First-principles data

crystal	space group	functional	result
AuPt₃Ti₃ScGe₄	Pmm2	GGA-PBEsol	formation energy per atom -0.83 eV per atom
AlYO₃ (120) surface	Pnma	r2SCAN meta-GGA	surface energy γ 1.82 J/m²
Sc4TeSe4	I4/m	r2SCAN meta-GGA	net magnetic moment μ 0.00 Bohr magnetons per atom
GeSiO₄ (011̄2) surface	P3₁21	r2SCAN meta-GGA	surface energy γ 1.02 J/m²